DFT results

At the rev-vdW-DF2 level, an ordered monolayer of the amine C4H11N (R-NH2 → RNH2*, R = butyl) on clean rutile SnO2(110) (surface density 4.66 molecules per nm², 2 in each cell) (remark: not checked against measurements; sensitive to the slab's thickness; not every molecule is bonded to the surface) shows a ΔE_rxn per molecule (vs uncoated surface + gas, negative if favourable) of -1.54 eV and a reaction energy per unit area relative to the uncoated surface and gas-phase molecules (negative = favorable) of -7.2 eV/nm².

According to optB88-vdW on rev-vdW-DF2 geometries, an ordered monolayer of the silanetriol C18H40O3Si (O-H* + R-Si(OH)3 → O-Si(OH)2R* + H2O, R = octadecyl) on hydroxylated monoclinic-phase ZrO2 (-111), bridging OH density 4.5 per nm² (surface density 2.25 molecules per nm², 1 in each cell) (remark: not checked against measurements; the silanes aren't cross-linked; protons moved, so the layer isn't quite the equation's product; includes a rearrangement of the surface) has a ΔE_rxn per molecule (vs uncoated surface + gas, negative if favourable) of -3.50 eV.

At the BEEF-vdW on rev-vdW-DF2 geometries level, an ordered monolayer of the carboxylic acid C13H26O2 (R-COOH → RCOO* + ½ H2, R = dodecyl) on bare Ni(111) (5.5 molecules per nm², 2 per cell) (remark: not checked against measurements) shows a ΔE_rxn per molecule (vs uncoated surface + gas, negative if favourable) of -1.19 eV and a work function of the bare surface of 5.28 eV.

According to r²SCAN+rVV10 on rev-vdW-DF2 geometries, an ordered monolayer of the phosphonic acid C18H39O3P (R-PO(OH)2 → RPO3H* + H*, R = octadecyl, H* on a surface anion) on bare α-Al2O3(1-102) (2.74 molecules per nm², 2 per cell) (remark: not checked against measurements; protons moved, so the layer isn't quite the equation's product) has a ΔE_rxn per molecule (vs uncoated surface + gas, negative if favourable) of -5.64 eV.